Compound  Space group  Case  Functional  Lithium interstitial migration energy along the most favorable pathway (HSE06) [eV]
orthorhombic Ga6La4O15  No. 46  ion: Li, by: interstitial, directions: 1  HSE06 (on a learned potential's structures, which DFT didn't relax again where its forces were small, with any size correction from that potential's own relaxations, and in HSE06's lattice)  1.169
pyrochlore yttrium dititanate  -  ion: Li, by: interstitial, directions: 1  HSE06 (on a learned potential's structures, which DFT didn't relax again where its forces were small, with any size correction from that potential's own relaxations, and in HSE06's lattice)  1.76
trigonal GeSiO4  No. 152  ion: Li, by: interstitial, directions: 1  HSE06 (on a learned potential's structures, which DFT didn't relax again where its forces were small, with any size correction from that potential's own relaxations, and in HSE06's lattice)  0.193
orthorhombic V2SrO5  No. 59  ion: Li, by: interstitial, directions: 1  a search for hops corrected in HSE06 (with a learned potential, which alone relaxed some or all structures)  0.41
Ca2ZrO4  Pbam  ion: Li, by: interstitial, directions: 1  a search for hops corrected in HSE06 (with a learned potential, which alone relaxed some or all structures)  1.137
CrTiSbO6  P42nm  ion: Li, by: interstitial, directions: 1  HSE06 (on a learned potential's structures, which DFT didn't relax again where its forces were small, with any size correction from that potential's own relaxations, and in HSE06's lattice)  0.697
monoclinic MnBO3  No. 15  ion: Li, by: interstitial, directions: 1  HSE06 (on a learned potential's structures, which DFT didn't relax again where its forces were small, with any size correction from that potential's own relaxations, and in HSE06's lattice)  0.82
Ca4HfN4  P-1  ion: Li, by: interstitial, directions: 1  a search for hops corrected in HSE06 (with a learned potential, which alone relaxed some or all structures)  0.826
MnGa2O4  Fd-3m  ion: Li, by: interstitial, directions: 1  HSE06 (on a learned potential's structures, which DFT didn't relax again where its forces were small, with any size correction from that potential's own relaxations, and in HSE06's lattice)  0.283